Calculated properties

Q: What does r²SCAN give for Ta4V4Pd (Cm)?
A: The mean distance from Ta to its 8 nearest neighbours is 2.753 Å and the mean distance from V to its 8 nearest neighbours is 2.693 Å.

Task: estimate the HSEsol result for ZrGe2O6 (P-31m).
Answer: computed band gap 5.3 eV

Q: What does GGA-PBEsol give for a two-dimensional crystal of Cu2MoCl6?
A: The work function is 5.5 eV.

Q: What does GGA-PBEsol give for Rb2WClI2Br3 (Fmm2)?
A: The formation energy is -1.1 eV/atom.

Task: estimate the r²SCAN result for a neutral Ga monovacancy (V_Ga) (site 1 of 6) in Ga6N4PAs (P3m1) (36 atoms/cell) (remark: doubtful: the moment doesn't fit the electron count, so bands are partly filled on this k-mesh).
Answer: net spin moment of the cell 1.753 μB and largest spin moment on one atom 0.380 μB

Q: What does HSE give for AgHg2InTe4 (I-42m)?
A: The computed widest gap near the Fermi level is 0.443 eV and the computed gap between filled and empty levels is 0.443 eV.

Task: estimate the vdW-DF3-opt1 result for the (010) surface of SrCF (C2/m) (6.1 Å film).
Answer: ionization energy 4.5 eV

Task: estimate the GGA-PBEsol result for substitutional Ag on the Pt site (Ag_Pt) (next to 12 Pt) in Ru2Pt3 (R-3m) (1 in every 21 substituted).
Answer: density of states within about 0.4 eV of the Fermi level 1.028 states/eV per atom